DFT results

(101) face of alpha-cristobalite SiO₂ carrying 4.9 hydroxyls per square nanometre as single silanols, O atom (in C13H17O4Zr; bonded to C and Zr; accepting 2 H bonds from O) of the adsorbed product of the step O-Zr(MeCp)2(OMe)* + O3 → O-Zr(MeCp)(OMe)(MeCpO3)* (earlier: Zr(MeCp)2Me(OMe) binds at O-H and loses Me as CH4), coverage 0.61 per nm² by r²SCAN ΔSCF on r²SCAN+rVV10 geometries (remark: its lab check passed, but had no case like this; the product may have lower forms) → O 1s core ionization energy (relative to the vacuum level of the surface with no adsorbate, calibrated using one experimental peak) 537.76 eV, ΔBE(O 1s) vs. the substrate peak -0.21 eV, initial-state contribution to the O 1s core-level shift relative to the substrate peak 0.65 eV, final-state contribution to the O 1s core-level shift relative to the substrate peak -0.86 eV
hydroxylated monoclinic HfO₂ (001) facet with 7.6 μ-OH groups per nm², O atom (bonded to 2 H, and to Hf of the surface; donating 2 H bonds to O) of intact adsorbed H2O, coverage 0.95 per nm² by PBEsol ΔSCF on r²SCAN+rVV10 geometries (remark: its lab check passed, but had no case like this) → O 1s core ionization energy (relative to the vacuum level of the surface with no adsorbate, calibrated using one experimental peak) 538.79 eV, ΔBE(O 1s) vs. the substrate peak 3.38 eV
amorphous Al₂O₃ bearing 7.2 OH groups per square nanometer, O atom (bonded to C and Si; one of 2 alike) of intact adsorbed (3-aminopropyl)triethoxysilane, coverage 0.45 per nm² by PBEsol ΔSCF on r²SCAN+rVV10 geometries (remark: its lab check passed, but had no case like this; one small patch, and a learned potential made the glass; the surface is metastable, as it has a lower form) → O 1s core ionization energy (relative to the vacuum level of the surface with no adsorbate, calibrated using one experimental peak) 537.37 eV, ΔBE(O 1s) vs. the substrate peak 1.33 eV
amorphous InGaZnO₄ bearing 6.9 OH groups per square nanometer, surface O atom (bonded to Ga, and to Zr of the adsorbate; 0.3 Å below the adsorbate-free surface's top heavy atom) beside the adsorbed product of the step O-H* + O-Zr(C5H5)(NMe2)2* → (O)2Zr(C5H5)(NMe2)* + HNMe2 (earlier: ZrCp(NMe2)3 binds at O-H and loses NMe2 as HNMe2), coverage 0.86 per nm² by HSE06 ΔSCF on r²SCAN+rVV10 geometries (remark: its lab check passed, but had no case like this; one small patch, and a learned potential made the glass; the surface is metastable, as it has a lower form; the product may have lower forms) → O 1s core ionization energy (relative to the vacuum level of the surface with no adsorbate, calibrated using one experimental peak) 534.44 eV, ΔBE(O 1s) vs. the substrate peak -0.10 eV